Computed values

According to WC, tetragonal HfPd2Cu [P4/mmm] (remark: doubtful: it includes the strain energy of another functional's geometry) has an energy relative to the I4/mmm structure of 84.36 meV/atom. According to PET-OMat-S (machine-learned potential), cubic PuGa [Pm-3m] has an energy relative to the I4/mmm structure of 54.53 meV/atom.